compound  functional  remark  result
Pnma SrHfO3 (001)/P31c Si3N4 (10-10) heterointerface  r²SCAN+rVV10 with HSE06 band edges  -  ΔE_v (SrHfO3 relative to Si3N4) -2.37 eV; ΔE_c (SrHfO3 relative to Si3N4) -2.77 eV
F-43m InP (100)/F-43m CuI (100) heterointerface, coincidence cell 2  r²SCAN+rVV10  not checked against measurements  ΔE_v (InP relative to CuI) -1.21 eV; ΔE_c (InP relative to CuI) -1.69 eV
P41212 SiO2 (100)/F-43m GaAs (110) heterointerface  r²SCAN+rVV10 with HSE06 band edges  -  ΔE_v (SiO2 relative to GaAs) -3.47 eV; ΔE_c (SiO2 relative to GaAs) 2.78 eV
I4/mmm CsAuCl3 (001)/P41212 SiO2 (001) heterointerface  r²SCAN+rVV10 with HSE06 band edges  -  ΔE_v (CsAuCl3 relative to SiO2) 3.98 eV; ΔE_c (CsAuCl3 relative to SiO2) -2.74 eV
R-3m RbSmS2 (0001)/P-6m2 GaSe (0001) heterointerface  r²SCAN+rVV10 with HSE06 band edges  4f levels left out  ΔE_v (RbSmS2 relative to GaSe) 1.24 eV; ΔE_c (RbSmS2 relative to GaSe) 2.55 eV
Fm-3m K2Pt (110)/R-3m B6P (10-11) heterointerface  r²SCAN+rVV10 with HSE06 band edges  -  ΔE_v (K2Pt relative to B6P) 0.18 eV; ΔE_c (K2Pt relative to B6P) -1.20 eV
I-42d CdGeAs2(110) on P-4m2 InGaP2(112) [zincblende (110)]  r²SCAN+rVV10 with HSE06 band edges  not checked against measurements  ΔE_v (CdGeAs2 relative to InGaP2) 0.45 eV; ΔE_c (CdGeAs2 relative to InGaP2) -0.88 eV
P-3m1 Ge2Sb2Te5 (0001)/P-3m1 BaMg2Sb2 (0001) heterointerface  r²SCAN+rVV10 with HSE06 band edges  -  ΔE_v (Ge2Sb2Te5 relative to BaMg2Sb2) -0.37 eV; ΔE_c (Ge2Sb2Te5 relative to BaMg2Sb2) -1.21 eV
Pbca HfO2 (010)/Fm-3m SrO (100) heterointerface  r²SCAN+rVV10 with HSE06 band edges  -  ΔE_v (HfO2 relative to SrO) -0.63 eV; ΔE_c (HfO2 relative to SrO) 0.61 eV
P-3m1 BaMg2Sb2 (0001)/F-43m InAs (110) heterointerface  r²SCAN+rVV10 with HSE06 band edges  -  ΔE_v (BaMg2Sb2 relative to InAs) -0.01 eV; ΔE_c (BaMg2Sb2 relative to InAs) 0.87 eV
Fd-3m Gd2Sn2O7 (110)/Pm-3m K3OI (110) heterointerface  r²SCAN+rVV10 with HSE06 band edges  4f levels left out  ΔE_v (Gd2Sn2O7 relative to K3OI) -3.07 eV; ΔE_c (Gd2Sn2O7 relative to K3OI) -0.87 eV
F-43m ScPdSb (100)/Fm-3m BaS (100) heterointerface  r²SCAN+rVV10 with HSE06 band edges  -  ΔE_v (ScPdSb relative to BaS) 3.21 eV; ΔE_c (ScPdSb relative to BaS) 0.55 eV